Calculated properties

At the PBEsol level, Cl at the [1̄11] Σ13 (431) symmetric tilt grain boundary in fcc Cu (solute concentration at the boundary of 1 atom/0.98 nm²) (remark: the same calculation in r2SCAN missed its lab check) shows a segregation energy from a substitutional site in bulk Cu (negative if bound) (most stable site) of -1.12 eV.